First-principles data

formula  system  functional  remark  result
otherwise clean Si0.5Ge0.5(001)-2×1, strained to the lattice of Si (−2.0%)  reaction PH2* → PH* + H* (decomposition of an adsorbed fragment; the group's H moves to a surface Si atom that is two bonds from its site, and its P atom bonds to a surface Ge atom that is two bonds from its site) at the two atoms of one dimer (Si-PH2 and Si-H), 2.36 nm² cell  r²SCAN+rVV10  this method missed its lab check on barriers; a state with two lone dangling bonds may have a lower, spin-polarized form; one random arrangement of the alloy; the reference surface relaxed to a lower form  barrier height 0.89 eV; reverse barrier 0.81 eV
α-cristobalite SiO2(101) with a single-silanol density of 4.9 × 10^14 cm⁻²  etch step F2(g) → F (near the surface, with no covalent bond to it) + F (on the site's own Si), with none of the surface's bonds parted, where F isn't free, but shares its unpaired electron with O, 2.1 Å away (the first reaction of F2 near the Si-O back bond of (*O)3SiF), 1.63 nm² cell  HSE06-D3(BJ)//r²SCAN+rVV10  r2SCAN+rVV10 missed its lab check on barriers; a lower path may exist; a spin crossing wasn't calculated; another bond may react more easily  forward activation barrier starting from the adsorbed reactant 2.11 eV; TS energy relative to separated reactants 2.05 eV; overall barrier (largest rise from any state to a later one) 2.11 eV
H-covered Si(001)-2×1  reaction H* + H* → H2(g) (recombinative desorption) at the two atoms of one dimer (Si-H and Si-H), 2.36 nm² cell  HSE06-D3(BJ)//r²SCAN+rVV10  r2SCAN+rVV10 missed its lab check on barriers  barrier height 2.65 eV; energy barrier of the reverse surface reaction, from adsorbed products 0.53 eV
β-Si3N4(0001) with 6.0 Si-H and 6.0 NH per nm²  etch step (*N)2(*NH)SiH + HF(g) + H2O(g) → (*N)2(*NH)SiF + H2(g) + H2O(g) (HF replacing H, with H2O as the proton's relay), 1.50 nm² cell  HSE06-D3(BJ)//r²SCAN+rVV10  r2SCAN+rVV10 missed its lab check on barriers  forward activation barrier starting from the adsorbed reactant 1.73 eV; TS energy relative to separated reactants 0.78 eV; transition-state energy relative to the adsorbed products 2.60 eV
clean TiN(100)  reaction Si2Cl6 → Si(SiCl3)Cl2* + Cl*, 1.16 nm² cell  RPBE//r²SCAN+rVV10  r2SCAN+rVV10 missed its lab check on barriers; a lower path may exist; an unconfirmed saddle; the adsorbed molecule has a nearly broken bond  ETS − EIS, with the adsorbed state as initial state (IS) 0.19 eV